According to r2SCAN meta-GGA, a freestanding 1.06-nm-diameter nanowire oriented along the [100] direction of elemental silver (Fm-3m) (21-atom repeat unit, axial transport at 300 K) (remark: not checked against measurements) has a ballistic conductance for a Fermi level shift of -0.2 eV of 9.32 G₀, a ballistic conductance for a Fermi level shift of -0.1 eV of 9.92 G₀, a ballistic conductance for a Fermi level shift of +0.1 eV of 8.40 G₀ and a ballistic conductance for a Fermi level shift of +0.2 eV of 7.64 G₀.
According to RPBE on rescaled r2SCAN geometries, a free-standing 0.59 nm diameter [100] nanowire of TiSi (Pnma) (12 atoms per repeat, as Ti6Si6, 300 K, current along the wire) (remark: not checked against measurements; partly reconstructed from the ideal cut) has a ballistic conductance for a Fermi level shift of -0.2 eV of 0.918 G₀, a ballistic conductance for a Fermi level shift of -0.1 eV of 0.620 G₀, a ballistic conductance for a Fermi level shift of +0.1 eV of 0.447 G₀ and a ballistic conductance for a Fermi level shift of +0.2 eV of 0.819 G₀.
According to r2SCAN meta-GGA, a free-standing 0.44 nm diameter [10-10] nanowire of MoP (P-6m2) (6 atoms per repeat, as Mo3P3, 300 K, current along the wire) (remark: not checked against measurements; partly reconstructed from the ideal cut; magnetic here, unlike the bulk, perhaps spuriously; another spin state competes) has a Sharvin conductance of 0.993 G₀, an area-specific ballistic conductance G_bal/A of 0.498 ×10¹⁵ S/m², a ballistic conductance per unit area relative to bulk of 0.840, an electrical conductivity normalized to the bulk value for the same constant relaxation time of 0.439 and a majority-spin fraction of the ballistic conductance of 100 %.
According to r2SCAN meta-GGA, a freestanding 0.49-nm-diameter nanowire oriented along the [100] direction of tantalum monophosphide (I4_1md) (4 atoms per unit cell, composition Ta2P2, T = 300 K, transport along the wire axis) (remark: not checked against measurements; another spin state competes) has a ballistic conductance for a Fermi level shift of -0.2 eV of 1.51 G₀, a ballistic conductance for a Fermi level shift of -0.1 eV of 0.488 G₀, a ballistic conductance for a Fermi level shift of +0.1 eV of 0.474 G₀ and a ballistic conductance for a Fermi level shift of +0.2 eV of 2.46 G₀.
According to r2SCAN meta-GGA, a free-standing 0.81 nm diameter [110] nanowire of CoSi (P213) (30 atoms per repeat, as Co15Si15, 300 K, current along the wire) (remark: not checked against measurements; magnetic here, unlike the bulk, perhaps spuriously) has a ballistic conductance for a Fermi level shift of -0.2 eV of 2.04 G₀, a ballistic conductance for a Fermi level shift of -0.1 eV of 1.13 G₀, a ballistic conductance for a Fermi level shift of +0.1 eV of 1.59 G₀ and a ballistic conductance for a Fermi level shift of +0.2 eV of 1.69 G₀.
According to RPBE on rescaled PBEsol geometries, a freestanding 0.96-nm-diameter nanowire oriented along the [100] direction of cobalt monoaluminide (Pm-3m) (18 atoms per unit cell, composition Al9Co9, T = 300 K, transport along the wire axis) (remark: not checked against measurements) has a Sharvin conductance of 6.60 G₀, an area-specific ballistic conductance G_bal/A of 0.689 ×10¹⁵ S/m², a ballistic conductance per unit area relative to bulk of 1.47, an electrical conductivity normalized to the bulk value for the same constant relaxation time of 1.07 and a majority-spin fraction of the ballistic conductance of 53 %.
According to RPBE on rescaled r2SCAN geometries, a free-standing 0.6 nm diameter [111] nanowire of Mo3Al (Pm-3n) (16 atoms per repeat, as Al4Mo12, 300 K, current along the wire) (remark: not checked against measurements; functionals differ widely on its moments; its moments gain little, and may vanish with more k-points) has a Sharvin conductance of 0.918 G₀, an area-specific ballistic conductance G_bal/A of 0.247 ×10¹⁵ S/m², a ballistic conductance per unit area relative to bulk of 0.492, an electrical conductivity normalized to the bulk value for the same constant relaxation time of 0.166 and a majority-spin fraction of the ballistic conductance of 51 %.
According to PBEsol on rescaled r2SCAN geometries, a freestanding 0.86-nm-diameter nanowire oriented along the [111] direction of wolfram (Im-3m) (10-atom repeat unit, axial transport at 300 K) (remark: not checked against measurements) has a Sharvin conductance of 11.0 G₀, an area-specific ballistic conductance G_bal/A of 1.48 ×10¹⁵ S/m², a ballistic conductance per unit area relative to bulk of 1.55 and an electrical conductivity normalized to the bulk value for the same constant relaxation time of 0.899.
At the PBEsol + non-self-consistent spin-orbit coupling on rescaled r2SCAN geometries level, a free-standing 0.75 nm diameter [010] nanowire of RhSi (Pnma) (10 atoms per repeat, as Rh5Si5, 300 K, current along the wire) (remark: not checked against measurements; functionals differ widely on its moments; its moments gain little, and may vanish with more k-points) shows a Sharvin conductance of 3.71 G₀, an area-specific ballistic conductance G_bal/A of 0.655 ×10¹⁵ S/m², a ballistic conductance per unit area relative to bulk of 1.75 and an electrical conductivity normalized to the bulk value for the same constant relaxation time of 1.39.
According to PBEsol + non-self-consistent spin-orbit coupling on rescaled r2SCAN geometries, a free-standing 1 nm diameter [0001] nanowire of Os (P63/mmc) (24 atoms per repeat, 300 K, current along the wire) (remark: not checked against measurements; functionals differ widely on its moments) has a Sharvin conductance of 9.65 G₀, an area-specific ballistic conductance G_bal/A of 0.965 ×10¹⁵ S/m², a ballistic conductance per unit area relative to bulk of 0.693 and an electrical conductivity normalized to the bulk value for the same constant relaxation time of 0.248.
At the RPBE on rescaled r2SCAN geometries level, a free-standing 0.82 nm diameter [110] nanowire of WSi2 (I4/mmm) (18 atoms per repeat, as W6Si12, 300 K, current along the wire) (remark: not checked against measurements; partly reconstructed from the ideal cut) shows a ballistic conductance for a Fermi level shift of -0.2 eV of 4.00 G₀, a ballistic conductance for a Fermi level shift of -0.1 eV of 4.07 G₀, a ballistic conductance for a Fermi level shift of +0.1 eV of 4.59 G₀ and a ballistic conductance for a Fermi level shift of +0.2 eV of 4.74 G₀.
According to PBEsol on rescaled r2SCAN geometries, a freestanding 0.62-nm-diameter nanowire oriented along the [100] direction of niobium monoarsenide (I4_1md) (6 atoms per unit cell, composition Nb3As3, T = 300 K, transport along the wire axis) (remark: not checked against measurements) has a ballistic conductance for a Fermi level shift of -0.2 eV of 4.99 G₀, a ballistic conductance for a Fermi level shift of -0.1 eV of 5.00 G₀, a ballistic conductance for a Fermi level shift of +0.1 eV of 4.96 G₀ and a ballistic conductance for a Fermi level shift of +0.2 eV of 4.66 G₀.
According to PBEsol on rescaled r2SCAN geometries, a freestanding 0.99-nm-diameter nanowire oriented along the [10-10] direction of tantalum mononitride (P-6m2) (36 atoms per unit cell, composition Ta18N18, T = 300 K, transport along the wire axis) (remark: not checked against measurements; very sensitive to the Fermi level) has a Sharvin conductance of 1.57 G₀, an area-specific ballistic conductance G_bal/A of 0.161 ×10¹⁵ S/m², a ballistic conductance per unit area relative to bulk of 3.47, an electrical conductivity normalized to the bulk value for the same constant relaxation time of 1.82 and a majority-spin fraction of the ballistic conductance of 23 %.
At the PBEsol on rescaled r2SCAN geometries level, a freestanding 0.57-nm-diameter nanowire oriented along the [110] direction of rhodium aluminide (Pm-3m) (8 atoms per unit cell, composition Al4Rh4, T = 300 K, transport along the wire axis) (remark: not checked against measurements) shows a Sharvin conductance of 3.53 G₀, an area-specific ballistic conductance G_bal/A of 1.10 ×10¹⁵ S/m², a ballistic conductance per unit area relative to bulk of 2.59 and an electrical conductivity normalized to the bulk value for the same constant relaxation time of 2.25.
According to r2SCAN meta-GGA, a freestanding 0.46-nm-diameter nanowire oriented along the [110] direction of aluminium (Fm-3m) (3-atom repeat unit, axial transport at 300 K) (remark: not checked against measurements) has a ballistic conductance for a Fermi level shift of -0.2 eV of 4.91 G₀, a ballistic conductance for a Fermi level shift of -0.1 eV of 4.74 G₀, a ballistic conductance for a Fermi level shift of +0.1 eV of 4.07 G₀ and a ballistic conductance for a Fermi level shift of +0.2 eV of 3.29 G₀.
At the RPBE on rescaled r2SCAN geometries level, a freestanding 0.92-nm-diameter nanowire oriented along the [111] direction of iridium (Fm-3m) (31-atom repeat unit, axial transport at 300 K) (remark: not checked against measurements; a lower magnetic state may have been missed; functionals differ widely on its moments) shows a Sharvin conductance of 6.80 G₀, an area-specific ballistic conductance G_bal/A of 0.779 ×10¹⁵ S/m², a ballistic conductance per unit area relative to bulk of 0.415, an electrical conductivity normalized to the bulk value for the same constant relaxation time of 0.117 and a majority-spin fraction of the ballistic conductance of 52 %.
At the RPBE on rescaled r2SCAN geometries level, a freestanding 1.49-nm-diameter nanowire oriented along the [111] direction of nickel monoaluminide (Pm-3m) (74 atoms per unit cell, composition Al37Ni37, T = 300 K, transport along the wire axis) (remark: not checked against measurements) shows a ballistic conductance for a Fermi level shift of -0.2 eV of 13.8 G₀, a ballistic conductance for a Fermi level shift of -0.1 eV of 18.5 G₀, a ballistic conductance for a Fermi level shift of +0.1 eV of 18.3 G₀ and a ballistic conductance for a Fermi level shift of +0.2 eV of 16.7 G₀.
According to PBEsol + non-self-consistent spin-orbit coupling on rescaled r2SCAN geometries, a free-standing 0.75 nm diameter [100] nanowire of Mo (Im-3m) (9 atoms per repeat, 300 K, current along the wire) (remark: not checked against measurements; functionals differ widely on its moments) has a Sharvin conductance of 14.6 G₀, an area-specific ballistic conductance G_bal/A of 2.58 ×10¹⁵ S/m², a ballistic conductance per unit area relative to bulk of 1.99 and an electrical conductivity normalized to the bulk value for the same constant relaxation time of 1.40.
According to PBEsol on rescaled r2SCAN geometries, a freestanding 0.76-nm-diameter nanowire oriented along the [001] direction of platinum monosilicide (Pnma) (18 atoms per unit cell, composition Pt9Si9, T = 300 K, transport along the wire axis) (remark: not checked against measurements; partly reconstructed from the ideal cut) has a ballistic conductance for a Fermi level shift of -0.2 eV of 1.83 G₀, a ballistic conductance for a Fermi level shift of -0.1 eV of 1.84 G₀, a ballistic conductance for a Fermi level shift of +0.1 eV of 2.79 G₀ and a ballistic conductance for a Fermi level shift of +0.2 eV of 2.24 G₀.
At the r2SCAN meta-GGA level, a freestanding 0.6-nm-diameter nanowire oriented along the [110] direction of titanium monoaluminide (P4/mmm) (indices of the four-atom cell, 5 atoms per repeat, as Al3Ti2, 300 K, current along the wire) (remark: not checked against measurements; magnetic here, unlike the bulk, perhaps spuriously; another spin state competes) shows a ballistic conductance for a Fermi level shift of -0.2 eV of 1.70 G₀, a ballistic conductance for a Fermi level shift of -0.1 eV of 2.43 G₀, a ballistic conductance for a Fermi level shift of +0.1 eV of 3.09 G₀ and a ballistic conductance for a Fermi level shift of +0.2 eV of 3.22 G₀.
At the r2SCAN meta-GGA level, a freestanding 0.74-nm-diameter nanowire oriented along the [001] direction of nickel monosilicide (Pnma) (20 atoms per unit cell, composition Ni10Si10, T = 300 K, transport along the wire axis) (remark: not checked against measurements; partly reconstructed from the ideal cut; very sensitive to the Fermi level) shows a ballistic conductance for a Fermi level shift of -0.2 eV of 1.53 G₀, a ballistic conductance for a Fermi level shift of -0.1 eV of 1.39 G₀, a ballistic conductance for a Fermi level shift of +0.1 eV of 4.02 G₀ and a ballistic conductance for a Fermi level shift of +0.2 eV of 2.64 G₀.
At the PBEsol on rescaled r2SCAN geometries level, a freestanding 1.21-nm-diameter nanowire oriented along the [100] direction of metallic rhodium (Fm-3m) (32-atom repeat unit, axial transport at 300 K) (remark: not checked against measurements; functionals differ widely on its moments) shows a Sharvin conductance of 18.2 G₀, an area-specific ballistic conductance G_bal/A of 1.23 ×10¹⁵ S/m², a ballistic conductance per unit area relative to bulk of 0.516 and an electrical conductivity normalized to the bulk value for the same constant relaxation time of 0.266.
At the RPBE on rescaled r2SCAN geometries level, a free-standing 1.66 nm diameter [100] nanowire of NiSi2 (Fm-3m) (90 atoms per repeat, as Ni30Si60, 300 K, current along the wire) (remark: not checked against measurements; the k-mesh may miscount a channel) shows a Sharvin conductance of 9.83 G₀, an area-specific ballistic conductance G_bal/A of 0.339 ×10¹⁵ S/m², a ballistic conductance per unit area relative to bulk of 0.596 and an electrical conductivity normalized to the bulk value for the same constant relaxation time of 0.246.
According to PBEsol + non-self-consistent spin-orbit coupling on rescaled r2SCAN geometries, a freestanding 1.64-nm-diameter nanowire oriented along the [100] direction of tantalum monoarsenide (I4_1md) (42 atoms per unit cell, composition Ta21As21, T = 300 K, transport along the wire axis) (remark: not checked against measurements; partly reconstructed from the ideal cut; functionals differ widely on its moments; its moments gain little, and may vanish with more k-points; the k-mesh may miscount a channel) has a Sharvin conductance of 5.12 G₀, an area-specific ballistic conductance G_bal/A of 0.189 ×10¹⁵ S/m², a ballistic conductance per unit area relative to bulk of 5.74 and an electrical conductivity normalized to the bulk value for the same constant relaxation time of 2.16.
According to RPBE on rescaled r2SCAN geometries, a freestanding 1.51-nm-diameter nanowire oriented along the [2-1-10] direction of ruthenium metal (P6_3/mmc) (36-atom repeat unit, axial transport at 300 K) (remark: not checked against measurements; functionals differ widely on its moments; its moments gain little, and may vanish with more k-points; the k-mesh may miscount a channel) has a ballistic conductance for a Fermi level shift of -0.2 eV of 32.6 G₀, a ballistic conductance for a Fermi level shift of -0.1 eV of 35.1 G₀, a ballistic conductance for a Fermi level shift of +0.1 eV of 30.1 G₀ and a ballistic conductance for a Fermi level shift of +0.2 eV of 28.3 G₀.
At the PBEsol on rescaled r2SCAN geometries level, a freestanding 1.31-nm-diameter nanowire oriented along the [111] direction of gold (Fm-3m) (55-atom repeat unit, axial transport at 300 K) (remark: not checked against measurements) shows a ballistic conductance for a Fermi level shift of -0.2 eV of 6.02 G₀, a ballistic conductance for a Fermi level shift of -0.1 eV of 7.80 G₀, a ballistic conductance for a Fermi level shift of +0.1 eV of 12.8 G₀ and a ballistic conductance for a Fermi level shift of +0.2 eV of 11.4 G₀.
At the PBEsol on rescaled r2SCAN geometries level, a freestanding 0.93-nm-diameter nanowire oriented along the [111] direction of scandium trialuminide (Pm-3m) (28 atoms per unit cell, composition Al21Sc7, T = 300 K, transport along the wire axis) (remark: not checked against measurements; the k-mesh may miscount a channel; run without spin, though it may be magnetic) shows a ballistic conductance for a Fermi level shift of -0.2 eV of 3.66 G₀, a ballistic conductance for a Fermi level shift of -0.1 eV of 1.74 G₀, a ballistic conductance for a Fermi level shift of +0.1 eV of 1.55 G₀ and a ballistic conductance for a Fermi level shift of +0.2 eV of 2.86 G₀.
At the RPBE on rescaled PBEsol geometries level, a freestanding 0.56-nm-diameter nanowire oriented along the [111] direction of cobalt metal (Fm-3m) (14-atom repeat unit, axial transport at 300 K) (remark: not checked against measurements; a lower magnetic state may have been missed; very sensitive to the Fermi level) shows a ballistic conductance for a Fermi level shift of -0.2 eV of 1.79 G₀, a ballistic conductance for a Fermi level shift of -0.1 eV of 1.31 G₀, a ballistic conductance for a Fermi level shift of +0.1 eV of 3.51 G₀ and a ballistic conductance for a Fermi level shift of +0.2 eV of 3.60 G₀.
At the RPBE on rescaled r2SCAN geometries level, a freestanding 0.81-nm-diameter nanowire oriented along the [111] direction of AlIr (Pm-3m) (20 atoms per unit cell, composition Al10Ir10, T = 300 K, transport along the wire axis) (remark: not checked against measurements) shows a Sharvin conductance of 3.48 G₀, an area-specific ballistic conductance G_bal/A of 0.508 ×10¹⁵ S/m², a ballistic conductance per unit area relative to bulk of 1.56 and an electrical conductivity normalized to the bulk value for the same constant relaxation time of 0.503.
At the r2SCAN meta-GGA level, a free-standing 1.2 nm diameter [100] nanowire of PtAl (P213) (38 atoms per repeat, as Al19Pt19, 300 K, current along the wire) (remark: not checked against measurements) shows a Sharvin conductance of 3.34 G₀, an area-specific ballistic conductance G_bal/A of 0.229 ×10¹⁵ S/m², a ballistic conductance per unit area relative to bulk of 1.13 and an electrical conductivity normalized to the bulk value for the same constant relaxation time of 0.452.
According to PBEsol on rescaled r2SCAN geometries, a freestanding 0.79-nm-diameter nanowire oriented along the [100] direction of niobium metal (Im-3m) (9-atom repeat unit, axial transport at 300 K) (remark: not checked against measurements; functionals differ widely on its moments; the k-mesh may miscount a channel) has a Sharvin conductance of 15.2 G₀, an area-specific ballistic conductance G_bal/A of 2.43 ×10¹⁵ S/m², a ballistic conductance per unit area relative to bulk of 1.23, an electrical conductivity normalized to the bulk value for the same constant relaxation time of 0.881 and a majority-spin fraction of the ballistic conductance of 48 %.
At the r2SCAN meta-GGA level, a freestanding 0.42-nm-diameter nanowire oriented along the [001] direction of iridium monosilicide (Pnma) (6 atoms per unit cell, composition Ir3Si3, T = 300 K, transport along the wire axis) (remark: not checked against measurements; partly reconstructed from the ideal cut; magnetic here, unlike the bulk, perhaps spuriously; gapped, so only thermal carriers conduct and the value is very unsure) shows a Sharvin conductance of 0.0032 G₀, an area-specific ballistic conductance G_bal/A of 0.0018 ×10¹⁵ S/m², a ballistic conductance per unit area relative to bulk of 0.0057 and an electrical conductivity normalized to the bulk value for the same constant relaxation time of 0.0022.